Computed values

| compound | space group | case | functional | remark | result |
|---|---|---|---|---|---|
| OH-covered Cu2O(100) (5.6 bridging OH per nm²), a model for native Cu oxide | - | tetrakis(dimethylamido)hafnium adsorbed on a full inhibitor layer of ethanol (bound by EtOH + OH* → C2H5O* + H2O; 5.6 per nm²), 1.43 nm² cell | transition-state theory on HSE06-D3(BJ)//r²SCAN+rVV10 | not checked against measurements; with estimated vibrations | base-10 logarithm of the rate constant for desorption of the intact molecule in s⁻¹ at 150 °C 12.7 |
| non-crystalline Al2O3 with 7.2 surface OH groups per square nanometer | - | reaction ethanedithiol → C2H5S2* + H* (by S-H scission; ethanedithiol = 1,2-ethanedithiol), 1.11 nm² cell | rev-vdW-DF2//r²SCAN+rVV10 | not checked against measurements; one patch of a glass that a learned potential made; the slab has a lower form | reaction energy with the products still adsorbed, referenced to the separated reactants -0.79 eV |
| H-covered Si(001)-2×1 | - | band of the rock of BH2 bonded to two Si (one mode per cell) at the reacting site after the step BH3(g) + H* → BH2* + H2(g) (at a surface Si atom), 2.4 nm² cell | r²SCAN+rVV10 | the product may have lower forms | harm. freq. 551 cm-1; harmonic freq. (deuterated, H → D) 420 cm-1 |
| L10 TiGa | - | r2SCAN structure | LAK | - | specific Sharvin conductance, (001) plane 0.612 ×10¹⁵ S/m²; specific Sharvin conductance, (100) plane 0.751 ×10¹⁵ S/m²; specific Sharvin conductance, (110) plane 0.817 ×10¹⁵ S/m²; specific Sharvin conductance, (101) plane 0.736 ×10¹⁵ S/m²; specific Sharvin conductance, (111) plane 0.806 ×10¹⁵ S/m² |
| monoclinic HfO2 | - | bromine substituting for oxygen, charge +3, on the O site with 3 Hf at 2.04 to 2.14 Å | r2SCAN meta-GGA | such values missed their lab check | oxygen 1s initial-state core-level shift (CLS) in binding energy with respect to the pristine crystal, for the one atom with the lower value among 2 inequivalent types 2.3 Å from the center of the defect 2.03 eV; initial-state chemical shift of the oxygen 1s binding energy, referenced to the perfect lattice, for the atom with the higher value of 2 distinct kinds lying 2.3 Å from the centre of the defect 2.12 eV; mean initial-state O 1s binding energy shift of 2 atoms at 2.7 Å from the defect centre, relative to the pristine crystal 0.95 eV; initial-state O 1s core-level binding energy shift relative to the pristine crystal for an atom 2.8 Å from the defect center 0.60 eV; oxygen 1s initial-state core-level shift (CLS) in binding energy with respect to the pristine crystal, for the one atom with the lower value among 2 inequivalent types 2.9 Å from the center of the defect 0.66 eV; initial-state chemical shift of the oxygen 1s binding energy, referenced to the perfect lattice, for the atom with the higher value of 2 distinct kinds lying 2.9 Å from the centre of the defect 0.79 eV |
| S-substitutional Co in freestanding ML 2H-MoS2 | - | - | dielectric-dependent range-separated hybrid r²SCAN | such values missed their lab check | (0/+) defect level above the top of the valence band 1.03 eV; (0/+) defect level below the bottom of the conduction band 1.72 eV; ε(+1/0) − E_vac -5.62 eV; (-/0) defect level above the top of the valence band 2.18 eV; (-/0) defect level below the bottom of the conduction band 0.57 eV; ε(0/-1) − E_vac -4.47 eV |
| MoSi2 | I4/mmm | - | RPBE on rescaled r²SCAN geometries | - | bulk DOS at the Fermi level 0.0802 states/(eV atom) |
| gaseous SnMe3(NH2) | - | name: amidotrimethyltin | binary-encounter-Bethe (BEB) theory on Hartree-Fock orbitals with an ωB97M-V threshold | not checked against measurements | maximum total ionisation cross section by electron impact 15.4 Å²; electron energy at the ionization cross section maximum 70 eV |
| amorphous SiO2 film on a β-Ga2O3(-201) substrate | - | Si atom (bonded to 4 O at 1.59 to 1.66 Å; 0.4 Å into the amorphous SiO2 from the interface) in a stack | HSE06 ΔSCF | atoms' shifts narrowly missed their lab check; one small model of the interface; the frozen core made Si's shifts 12% too large in test molecules | Si 2p binding energy shift relative to the average inside the amorphous SiO2 -0.48 eV |
| a-In-Ga-Zn-O (In:Ga:Zn = 2:1:3) containing an H_i defect | - | Fermi level at the conduction band minimum, against ½H2 | r2SCAN meta-GGA | a learned potential made the glass; not checked against measurements; some of its traps are shallow in r2SCAN, and may ionise in a larger cell | standard deviation of the formation energy over sites, charge state -1 0.40 eV |
| reaction Si2H6* → 2 SiH3* on Si-terminated ZrSi2(021) (axes c < a < b) | - | - | harmonic transition-state theory on optB88-vdW//rev-vdW-DF2 | the same calculation in rev-vdW-DF2 missed its lab check on barriers; a pose with a barely broken bond is lower; DFT didn't follow the whole path | log10 kf(200 °C) in s⁻¹ 11.5; log10 kf(300 °C) in s⁻¹ 11.7; log10 kf(400 °C) in s⁻¹ 11.9 |
| InGaZnO4 (R3m) with Hf on 25% of the Zn sites (3.1×10²¹ cm⁻³) | - | crystal with Ga and Zn in separate layers, periodic array of neutral dopants, at the undoped r2SCAN lattice, no spin-orbit coupling | TASK on r²SCAN geometries | the same calculation in HSE06 missed its lab check | electron effective mass from the plasma frequency 0.789 m0; intraband plasma frequency 3.27 eV |
| gas-phase dissociation GaBr3(PMe3) → GaBr2(PMe3) + Br | - | - | PBE0-D3(BJ)//ωB97X-D3(BJ) | not checked against measurements | energy required to break the bond at T = 0 K 3.83 eV |
| P21/c Hf0.5Zr0.5O2 with 6.25% of the cations replaced by Sc, charge-balanced by O vacancies at 1.56% site concentration | - | clamped to the polar phase's (111) plane at +1% biaxial strain, in its own lowest orientation, one quasi-random Hf15Zr15Sc2O63 cell | r²SCAN+rVV10 | - | mean net Bader charge of Sc 2.10 e; mean net Bader charge of Hf 2.71 e; mean net Bader charge of Zr 2.67 e; mean net Bader charge of O -1.35 e |
| the reaction Ir(acac)(CO)2* + H* → Ir(CO)2* + Hacac* on Al/Ir-terminated IrAl(110) | - | Hacac: acetylacetone (enol), acac: acetylacetonate | RPBE//rev-vdW-DF2 | the saddle is only one stage's, and another may be higher; DFT didn't follow the whole path | activation energy relative to the separately adsorbed reactants 1.94 eV |
| Cl-loss channel forming Al(NCO)⁻ in DEA to gaseous AlCl(NCO) | - | - | ωB97M-V//ωB97X-D3(BJ) | not checked against measurements | thermodynamic threshold energy at 0 K 2.81 eV |